{"formula": "LiHg2InSe2S2", "sg": "P-4", "case": "+1% biaxial strain in the (001) plane", "xc": "rSCAN", "electron effective mass [electron masses]": 0.14}
{"formula": "Bi2GeO5", "sg": "Cmc21", "case": "+2% biaxial strain in the (100) plane, other dimensions held", "xc": "r2SCAN", "remark": "doubtful", "electron effective mass [electron masses]": 0.58}